DFT results

When UBiTe (P4/nmm) is calculated with PET-OMat-S (machine-learned potential), the volume is 30.0 Å^3/atom. When Ti-site Mn in SnTaTi2 (No. 131) (1 of 16 replaced) is calculated with DFT-r2SCAN, the a-axis length is 5.235 Å, the c is 5.289 Å and the mean distance between the dopant and its 14 nearest neighbours is 3.064 Å. When a neutral Ni monovacancy (site 4 of 5) in Ni12FeMn3 (No. 65) (32-atom cell, chemical potentials of the pure elements) is calculated with DFT-HSE06 (remark: doubtful: it includes the strain energy of another functional's geometry), the formation enthalpy is 2.13 eV. When Mo-site Co in MoO3-II (No. 11) (1 of 8 replaced) is calculated with PBEsol+DMFT, the largest screened d-shell local moment in the paramagnetic phase is 0.795 Bohr magnetons and the largest unscreened (instantaneous) d-shell local moment is 1.644 Bohr magnetons. We ran DFT-HSE06 on a sheet of NiCl2 (P63mc) (1 layer) and found that its largest local magnetic moment (spin contribution) is 1.604 Bohr magnetons. We ran DFT-HSE06 on the Al2Ni2Co(001) surface (No. 139) (film thickness 14.4 Å) and found that its work function φ is 4.71 eV. We ran DFT-r2SCAN on In5RhSc (No. 123) and found that its electronic DOS in a window of about ±0.4 eV centered on the Fermi energy is 0.327 states/eV per atom. We ran DFT-PBEsol on MoW4 (No. 87) and found that its electronic DOS in a window of about ±0.4 eV centered on the Fermi energy is 0.533 states/eV per atom.